Within DFT-PBEsol, CdZn3S3Se (space group R3m, No. 160) (remark: doubtful) is found to have an ε_s of 10.

gamma-Si3N4 (space group Fd-3m, No. 227) (+1.8% shear strain between [001] and [110]) was studied in DFT (r2SCAN), where its ε_s equals 12. In experiments on unstrained Si3N4 (phase not stated), the static permittivity is 7.5 (300 K).

NaLaOsH6 (space group F-43m) was studied in DFT (r2SCAN), where its ε_s equals 12.

Cd2Br3Cl3 (space group C2) (at 0.5 GPa) was studied in DFT-PBEsol, where its ε_s equals 7.

MgAgCl3 (space group P-31m, No. 162) (+2.4% biaxial strain in the (11-20) plane, other dimensions held) was studied in DFT-PBEsol, where its ε_s equals 6.

Within DFT-PBEsol, Zn3SeTe2 (space group Pmm2, No. 25) (remark: doubtful) is found to have an ε_s of 11.

Au3NbTe4 (space group P-43m) was studied in DFT (r2SCAN), where its ε_s equals 11.

YScCu2O2Te2 (space group P4mm, No. 99) was studied in DFT-PBEsol (remark: doubtful), where its ε_s equals 26.

Ga2Al2BP5 (space group R3m, No. 160) (+1.5% biaxial strain in the (10-10) plane) was studied in DFT (r2SCAN) (remark: doubtful), where its ε_s equals 11.

Zn3Al2S5Se (space group R3, No. 146) (-1.5% biaxial strain in the (0001) plane, other dimensions held) was studied in DFT-PBEsol, where its ε_s equals 9.

Mg3In2Se6 (space group R3, No. 146) was studied in DFT (r2SCAN), where its ε_s equals 8.

Within DFT-PBEsol, BeCd3S4 (space group P-43m, No. 215) (+1% biaxial strain in the (001) plane) is found to have an ε_s of 10.

Within DFT-PBEsol, Mg3Ga2O6 (space group R3m, No. 160) (-1.6% biaxial strain in the (0001) plane) is found to have an ε_s of 11.

Cu4ZrS4 (space group I-42m, No. 121) (-0.8% biaxial strain in the (110) plane) was studied in DFT-PBEsol, where its ε_s equals 11.

SrSiN2 (space group Cmce) was studied in DFT-PBEsol, where its ε_s equals 16.

Ba2AuP (space group R3m, No. 160) was studied in DFT-PBEsol (remark: doubtful), where its ε_s equals 18.

RbCuSe (space group I4/mmm, No. 139) was studied in r2SCAN+D3(BJ)-ATM, where its ε_s equals 6.

InVO4 (space group I41/a, No. 88) (on the lattice of ScVO4) was studied in r2SCAN+D3(BJ), where its ε_s equals 19.

α-AgAlO2 (+2.4% biaxial strain in the (10-10) plane) was studied in DFT (r2SCAN), where its ε_s equals 10.

Within DFT-PBEsol, SrHfSi2O7 (space group Cmcm, No. 63) is found to have an ε_s of 10.

Within DFT (r2SCAN), CdB2O4 (space group Cccm, No. 66) (+1.6% uniaxial strain along [100]) is found to have an ε_s of 10.

Within DFT-PBEsol, K2CdBr4 (space group C2/m, No. 12) is found to have an ε_s of 9.

Within DFT (r2SCAN), Mg4STe3 (space group Cm) (-1% biaxial strain in the (001) plane) is found to have an ε_s of 7.

Within DFT (r2SCAN), CsZnAs (space group C2/m) is found to have an ε_s of 11.